1. Si(111):H (1 H per top Si), etch step (*Si)3SiCl + HF(g) → (*Si)2SiClF + *SiH (HF breaking the Si-Si back bond), A_cell = 1.15 nm²: transition-state theory on r2SCAN+rVV10 (remark: this method missed its lab check on barriers; other bonds change too) log10 reaction rate (s⁻¹ per free site, from gas, 1 Torr, 25 °C) -25.0, log10 reaction rate (s⁻¹ per free site, from gas, 1 Torr, 250 °C) -12.9, log10 reaction rate (s⁻¹ per free site, from gas, 1 Torr, 600 °C) -6.4, decadic logarithm of the barrier-crossing rate constant in s⁻¹ from the adsorbed state at 25 °C -19.3, decadic logarithm of the barrier-crossing rate constant in s⁻¹ from the adsorbed state at 250 °C -5.9
2. θ-TaN(0001), with a full layer of NH in the places of the next N, band of the symmetric Ta-N stretch of NH bonded to three Ta (mixed with the skeletal bend at NH bonded to three Ta; 11 modes per cell), 0.9 nm² cell: GGA-PBEsol (remark: not checked against measurements; this method's intensities are noisy here, and weak ones by twofold or more; an idealized termination) IR band intensity per simulation cell (electric field along the surface normal) 0.0 km/mol